Task: estimate the PBEsol result for ordered VZr$_{0.5}$Ti$_{0.5}$Si$_{2}$ (No. 6).
Answer: atomic volume 14 A^3/atom

Q: What does LDA give for C14H24N2NiO15P4 (C2/c) (+2% biaxial strain in the (001) plane, other dimensions held)?
A: The computed energy band gap is 1.7 eV.

Q: What does HISS give for CoPd$_{3}$Ni$_{4}$ intermetallic (No. 139)?
A: The N(E) within ~0.2 eV of E$_{F}$ is 0.244 states/eV per atom, the spin polarisation of the electronic states near the Fermi level is -18.90 % and the largest atomic spin magnetic moment is 2.032 Bohr magnetons.

Task: estimate the r2SCAN result for Mg2Pb (Fm-3m).
Answer: E$_{f}$ -0.2 eV atom⁻¹
As measured, it has a formation enthalpy of -52.72 kJ/mol (antifluorite, 300 K).